Task: estimate the GGA-PBEsol result for ordered Sn2Ge0.5Si0.5C in Pm (remark: doubtful: the cell and its end members may not have kept one structure).
Answer: mixing enthalpy with respect to Pm Ge5SiC2 and Pm Sn5SiC2 -22.31 meV per atom

Task: estimate the r²SCAN result for Sn3Ge2SiC2 in Pm (remark: doubtful: the cell and its end members may not have kept one structure).
Answer: mixing enthalpy with respect to Pm Ge5SiC2 and Pm Sn5SiC2 61.20 meV per atom